Simulation summary

the second intermediate in the aqueous cleavage of the Ge-O bond of Ge(OH)3-OSiH3 (a cluster model of SiGe's oxide) by water (2 further explicit waters, in pure water, associative path; at this point: adduct) was studied in ωB97M-V/SMD//B3LYP-D4, where its Ge-O WBO (bond to leaving group) equals 0.56, its IAO charge on the central Ge atom equals 1.72 e and its net atomic charge of the leaving O from IAO population analysis equals -1.02 e.
the second transition state in the aqueous cleavage of the Ge-O bond of Ge(OH)3-OH by OH⁻ (3 further explicit waters, etchant at 1 mol/L, associative path; at this point: Ge-O breaks and 2 H transfers) was studied in ωB97M-V/SMD//B3LYP-D4, where its Ge-O WBO (bond to leaving group) equals 0.20, its IAO charge on the central Ge atom equals 1.73 e and its net atomic charge of the leaving O from IAO population analysis equals -0.78 e.
Within ωB97M-V/SMD//B3LYP-D4, the GeO2 model cluster Ge(OH)3-OGe(OH)3 at the second intermediate of its germanium–oxygen bond cleavage by HF in aqueous medium (1 further explicit water, etchant at 1 mol/L, associative path; at this point: adduct) is found to have a Ge-O WBO (bond to leaving group) of 0.71, an IAO charge on the central Ge atom of 1.78 e, a net atomic charge of the leaving O from IAO population analysis of -0.94 e and a new-bond Ge–F Wiberg index of 0.53.
the third transition state in the aqueous cleavage of the Ge-O bond of Ge(OH)3-OSiH3 (a cluster model of SiGe's oxide) by water (4 further explicit waters, in pure water, associative path; at this point: H transfer) was studied in ωB97M-V/SMD//B3LYP-D4, where its Ge-O WBO (bond to leaving group) equals 0.40, its IAO charge on the central Ge atom equals 1.73 e and its net atomic charge of the leaving O from IAO population analysis equals -0.89 e.
the first intermediate in the aqueous cleavage of the Ge-O bond of GeF3-OSi(OH)3 (a cluster model of a silicate of Ge) by F⁻ (3 further explicit waters, etchant at 1 mol/L, associative path; at this point: adduct) was studied in ωB97M-V/SMD//B3LYP-D4, where its Ge-O WBO (bond to leaving group) equals 0.72, its IAO charge on the central Ge atom equals 1.92 e and its net atomic charge of the leaving O from IAO population analysis equals -0.99 e.
the second intermediate in the F⁻-mediated aqueous cleavage of the Ge-O bond of the GeO2 model cluster Ge(OGeH3)2(OH)-OGeH3 (3 further explicit waters, etchant at 1 mol/L, associative path; at this point: adduct) was studied in ωB97M-V/SMD//B3LYP-D4, where its Ge-O WBO (bond to leaving group) equals 0.72, its IAO charge on the central Ge atom equals 1.69 e, its net atomic charge of the leaving O from IAO population analysis equals -0.96 e and its new-bond Ge–F Wiberg index equals 0.48.
Within ωB97M-V/SMD//B3LYP-D4, the fourth transition state in the aqueous cleavage of the Ge-O bond of Ge(OH)F2-OSiH3 (a cluster model of SiGe's oxide) by HF (3 further explicit waters, etchant at 1 mol/L, associative path; at this point: Ge-O breaks) is found to have a Ge-O WBO (bond to leaving group) of 0.05, an IAO charge on the central Ge atom of 1.87 e and a net atomic charge of the leaving O from IAO population analysis of -0.91 e.
the second intermediate in the F⁻-mediated aqueous cleavage of the Ge-O bond of the SiGe model cluster Ge(SiH3)3-OH (3 further explicit waters, etchant at 1 mol/L, associative path; at this point: adduct) was studied in ωB97M-V/SMD//B3LYP-D4, where its Ge-O WBO (bond to leaving group) equals 0.19, its IAO charge on the central Ge atom equals 0.36 e, its net atomic charge of the leaving O from IAO population analysis equals -0.81 e and its new-bond Ge–F Wiberg index equals 0.46.